Simulation summary

BaB₂Se₄ [Cccm, No. 66], europium replacing barium (Eu_Ba)
functional: r2SCAN+rVV10 with HSE06 band edges
zero-phonon energy for electron capture at a centre of charge +1: 2.12 eV
relaxation energy for electron capture in charge state +1: 0.15 eV
PL peak position for radiative electron capture by the +1 charge state: 1.97 eV
spectral width of the emission at T = 300 K (e⁻ capture, initial q = +1): 0.21 eV